Simulation summary

| compound | case | method | remark | ion-clamped dielectric constant in the a direction | ε∞ (E ∥ b) | optical dielectric constant along the c axis |
|---|---|---|---|---|---|---|
| cell of 16 CaO formula units in the NaCl structure with 8 Be substituting for Ca | SG P1, 1 SQS cell, unstressed, pc axes a ≤ b ≤ c | PBEsol on r2SCAN+rVV10 geometries | this method missed its lab check; the rock-salt cell is probably only metastable; the rock-salt cell is partly reconstructed | 3.28 | 3.32 | 3.32 |
| Ruddlesden-Popper Sr4Ti3O10 with Ti-site Hf substitution (x = 2/2 per formula unit) | lowest-energy arrangement among those sampled, no residual stress, space group P21/c, a ≤ b on the ideal Ruddlesden-Popper lattice | PBEsol on r2SCAN+rVV10 geometries | this method missed its lab check; the Ruddlesden-Popper cell can't hold tilts that may lower it; its symmetry isn't settled | 5.19 | 5.19 | 5.06 |
| anatase TiO2/GeO2 (100) superlattice | 3 and 1 cation planes in turn, stress-free, space group Pmma, the ideal anatase cell's axes | LDA | the same calculation in PBEsol on the r2SCAN+rVV10 structure missed its lab check | 6.08 | 6.09 | 5.75 |
| Zn-doped rutile TiO2 (1 Zn on Ti sites and 1 on interstitial sites per 8 f.u.) | lowest-energy config. found, stress = 0, SG P1, ideal rutile axes, a ≤ b | PBEsol on r2SCAN+rVV10 geometries | this method missed its lab check; functionals give different forms of the rutile cell | 6.60 | 6.62 | 7.54 |
| perovskite-phase BaTiO3 with 1 magnesium substituted for titanium and 1 oxygen vacancy for every 8 formula units | lowest-energy config. found, stress = 0, SG Cm, pseudocubic a ≤ b ≤ c | GGA-PBEsol | the same calculation in PBEsol on the r2SCAN+rVV10 structure missed its lab check | 5.73 | 5.73 | 5.49 |
| rock-salt-structured MgO with 4 Ga-for-Mg substitutions and 2 Mg vacancies among 16 formula units | most favorable arrangement found, cell and ions relaxed, space group C2/m, referred to pseudo-cubic axes a ≤ b ≤ c | GGA-PBEsol | the same calculation in PBEsol on the r2SCAN+rVV10 structure missed its lab check | 3.44 | 3.46 | 3.55 |
| rutile-structured TiO2 with In-for-Ti and Cl-for-O substitutions (1 and 1, respectively, per 16-f.u. supercell) | lowest-energy arrangement identified, zero stress, space group Cm (No. 8), axes of the ideal rutile cell with a ≤ b | LDA | the same calculation in PBEsol on the r2SCAN+rVV10 structure missed its lab check; the rutile cell can't hold a distortion that may lower it | 6.85 | 6.79 | 8.19 |
| perovskite BaZrO3 with 1 Zn for Zr and 2 Nb for Zr in 8 formula units | lowest arrangement found, stress-free, space group P4/m, pseudocubic axes a ≤ b ≤ c | LDA | the same calculation in PBEsol on the r2SCAN+rVV10 structure missed its lab check | 5.11 | 5.07 | 5.07 |
| a (110) superlattice of rock-salt MgO and ZnO | 2 and 1 cation planes in turn, stress-free, space group Immm, pseudocubic axes a ≤ b | LDA | the same calculation in PBEsol on the r2SCAN+rVV10 structure missed its lab check | 3.65 | 3.65 | 3.78 |
| rutile TiO2 supercell (16 formula units) containing 1 interstitial H plus 1 Nd substituting for Ti | lowest-energy config. found, stress = 0, SG P1, ideal rutile axes, a ≤ b | LDA | the same calculation in PBEsol on the r2SCAN+rVV10 structure missed its lab check; the rutile cell is partly reconstructed; the rutile cell can't hold a distortion that may lower it | 6.96 | 6.95 | 8.07 |
| perovskite-phase BaZrO3 with 2 erbium substituted for zirconium and 1 oxygen vacancy for every 8 formula units | lowest-energy supercell configuration found, free of stress, orthorhombic Pmm2, pseudocubic cell edges a ≤ b ≤ c | LDA | the same calculation in PBEsol on the r2SCAN+rVV10 structure missed its lab check | 4.78 | 4.70 | 4.79 |
| Ruddlesden-Popper Sr5Ti4O13 with Ti-site Sn substitution (x = 1/2 per formula unit) | zero-stress equilibrium, P1 structure, high-symmetry RP parent axes a ≤ b | GGA-PBEsol | the same calculation in PBEsol on the r2SCAN+rVV10 structure missed its lab check | 5.55 | 5.55 | 5.39 |
| anatase TiO2/SiO2 (100) superlattice | 2/2 superlattice, fully relaxed, space group P2/m, axes of the ideal anatase cell | GGA-PBEsol | the same calculation in PBEsol on the r2SCAN+rVV10 structure missed its lab check | 4.24 | 5.01 | 4.54 |
| (100)-oriented TiO2/SnO2 superlattice in the rutile structure | 7 cation planes alternating with 1, zero external stress, symmetry P2/m, a, b, c directions of undistorted rutile | PBEsol on r2SCAN+rVV10 geometries | this method missed its lab check; the rutile cell can't hold a distortion that may lower it | 6.80 | 6.96 | 8.25 |
| a (111) superlattice of rock-salt MgO and ZnO | 1 and 1 cation planes in turn, stress-free, space group R-3m, pseudocubic axes a ≤ b ≤ c | GGA-PBEsol | the same calculation in PBEsol on the r2SCAN+rVV10 structure missed its lab check | 4.03 | 4.03 | 4.03 |
| perovskite-phase BaTiO3 with Mg occupying 1 of the Ti sites and La occupying 2 of the Ba sites in 8 formula units | lowest-energy config. found, stress = 0, SG Cm, pseudocubic a ≤ b ≤ c | GGA-PBEsol | the same calculation in PBEsol on the r2SCAN+rVV10 structure missed its lab check | 6.03 | 5.80 | 5.80 |
| Mg/Sb co-substituted anatase TiO2 with 1 Mg and 2 Sb on the Ti sublattice per 16 f.u. | minimum-energy configuration among those examined, symmetry C2, at zero applied stress, ideal anatase axes ordered a ≤ b | PBEsol on r2SCAN+rVV10 geometries | this method missed its lab check | 6.03 | 6.03 | 5.71 |
| perovskite-phase BaTiO3 with 2 erbium substituted for titanium and 1 oxygen vacancy for every 8 formula units | most favorable arrangement found, cell and ions relaxed, space group P1, referred to pseudo-cubic axes a ≤ b ≤ c | GGA-PBEsol | the same calculation in PBEsol on the r2SCAN+rVV10 structure missed its lab check | 5.16 | 5.17 | 5.03 |
| Mg/W-substituted CaTiO3 in the perovskite structure (1 Ti-site Mg and 1 Ti-site W per 8 f.u.) | most favorable arrangement found, cell and ions relaxed, space group P1, referred to pseudo-cubic axes a ≤ b ≤ c | LDA | the same calculation in PBEsol on the r2SCAN+rVV10 structure missed its lab check | 5.83 | 5.85 | 5.79 |
| In/Nb-substituted SrTiO3 in the perovskite structure (1 Ti-site In and 1 Ti-site Nb per 8 f.u.) | most favorable arrangement found, cell and ions relaxed, space group P1, referred to pseudo-cubic axes a ≤ b ≤ c | GGA-PBEsol | the same calculation in PBEsol on the r2SCAN+rVV10 structure missed its lab check | 5.68 | 5.67 | 5.50 |
| perovskite SrTiO3 with 2 Na for Sr and 1 O vacancy in 8 formula units | lowest arrangement found, stress-free, space group P1, pseudocubic axes a ≤ b ≤ c | GGA-PBEsol | the same calculation in PBEsol on the r2SCAN+rVV10 structure missed its lab check; its symmetry isn't settled | 6.07 | 5.95 | 5.68 |
| rutile-structured TiO2 with La-for-Ti and Cl-for-O substitutions (1 and 1, respectively, per 16-f.u. supercell) | lowest-energy config. found, stress = 0, SG P1, ideal rutile axes, a ≤ b | LDA | the same calculation in PBEsol on the r2SCAN+rVV10 structure missed its lab check; the rutile cell can't hold a distortion that may lower it | 6.49 | 6.54 | 7.80 |
| perovskite-phase BaTiO3 with Bi occupying 2 of the Ba sites and Sc occupying 2 of the Ti sites in 8 formula units | monoclinic Cm, one special quasirandom structure, stress-free, pseudocubic axes a ≤ b ≤ c | PBEsol on r2SCAN+rVV10 geometries | this method missed its lab check | 5.82 | 5.82 | 5.35 |
| Ga/Nb-substituted BaZrO3 in the perovskite structure (1 Zr-site Ga and 1 Zr-site Nb per 8 f.u.) | most favorable arrangement found, cell and ions relaxed, space group C2/m, referred to pseudo-cubic axes a ≤ b ≤ c | LDA | the same calculation in PBEsol on the r2SCAN+rVV10 structure missed its lab check | 5.01 | 5.01 | 5.00 |